Q: What does PBE0-D3(BJ)//ωB97X-D3(BJ) give for the gas-phase dissociation AsCl2(NHMe) → AsCl2 + NHMe (remark: not checked against measurements)?
A: The ΔE_diss(0 K) is 2.68 eV.

Task: estimate the r2SCAN-D4//ωB97X-D3(BJ) result for the vapor-phase elimination of atomic O from ScOF to give ScF (remark: not checked against measurements).
Answer: ΔE_diss(0 K) 6.94 eV

Task: estimate the PBE0-D3(BJ)//ωB97X-D3(BJ) result for the gas-phase dissociation AcOtBu → tBu + OAc (parent molecule: tert-butyl acetate) (remark: not checked against measurements).
Answer: ΔE_diss(0 K) 3.43 eV

Q: What does CCSD(T)//ωB97X-D3(BJ) give for B(NH3) → B + NH3 (gas phase) (remark: not checked against measurements; the neutral has a lower form)?
A: The ΔE_diss(0 K) is 0.48 eV.

Task: estimate the ωB97M-V//ωB97X-D3(BJ) result for the gas-phase dissociation SiH2(py) → SiH2 + pyridine (py: pyridine) (remark: not checked against measurements).
Answer: ΔE_diss(0 K) 1.24 eV

Task: estimate the PBE0-D3(BJ)//ωB97X-D3(BJ) result for the gas-phase dissociation HCOF → FCO + H (remark: not checked against measurements).
Answer: ΔE_diss(0 K) 4.17 eV

Task: estimate the B2GP-PLYP-D3(BJ)//ωB97X-D3(BJ) result for the gas-phase dissociation CuCl(NCMe) → CuCl + MeCN (NCMe: acetonitrile) (remark: not checked against measurements).
Answer: ΔE_diss(0 K) 1.90 eV

Task: estimate the PBE0-D3(BJ)//ωB97X-D3(BJ) result for the gas-phase dissociation BH2(OH2) → BH(OH2) + H (remark: not checked against measurements; a structure keeps a stray imaginary mode; the neutral has a lower form).
Answer: ΔE_diss(0 K) 3.90 eV

Q: What does ωB97M-V//ωB97X-D3(BJ) give for the gas-phase dissociation GeH2FCl → GeH2F + Cl (remark: not checked against measurements)?
A: The ΔE_diss(0 K) is 4.18 eV.

Q: What does r2SCAN-D4//ωB97X-D3(BJ) give for the gas-phase dissociation ZrF(NMe2)2 → ZrF(NMe2) + NMe2 (remark: not checked against measurements; a ground state's spin is unsure)?
A: The ΔE_diss(0 K) is 3.86 eV.

Task: estimate the CCSD(T)//ωB97X-D3(BJ) result for the gas-phase dissociation SnH2(OMe2) → SnH2 + Me2O (remark: not checked against measurements).
Answer: ΔE_diss(0 K) 0.66 eV

Task: estimate the B2GP-PLYP-D3(BJ)//ωB97X-D3(BJ) result for the gas-phase dissociation GeMe3Et → GeMe2Et + CH3 (remark: not checked against measurements).
Answer: ΔE_diss(0 K) 3.39 eV

Q: What does PBE0-D3(BJ)//ωB97X-D3(BJ) give for Zn(OH) → Zn + OH (gas phase) (remark: not checked against measurements)?
A: The ΔE_diss(0 K) is 1.77 eV.

Q: What does ωB97M-V//ωB97X-D3(BJ) give for the dissociation of gaseous NI into N and I atoms (remark: not checked against measurements)?
A: The ΔE_diss(0 K) is 1.55 eV.

Q: What does r2SCAN-D4//ωB97X-D3(BJ) give for the gas-phase dissociation Si(allyl)Cl3 → Si(allyl)Cl2 + Cl (remark: not checked against measurements)?
A: The ΔE_diss(0 K) is 4.65 eV.

Q: What does ωB97M-V//ωB97X-D3(BJ) give for the gas-phase dissociation BMe3(PH3) → BMe3 + PH3 (remark: not checked against measurements)?
A: The ΔE_diss(0 K) is -0.02 eV.